First-principles data

According to PBEsol, a neutral cobalt vacancy in AlZnPt$_2$Co$_2$Hf$_2$ (P$\bar{4}$m2, tetragonal) (32-atom cell) has a density of states within about 0.4 eV of the Fermi level of 0.554 states/eV per atom, a spin polarisation near the Fermi level of -7.60 %, a net spin moment of the cell of 7.571 μB and a largest spin moment on one atom of 1.154 μB. At the HISS level, Pd5Sn2 (Ibam) shows a density of states within about 0.4 eV of the Fermi level of 0.275 states/eV per atom.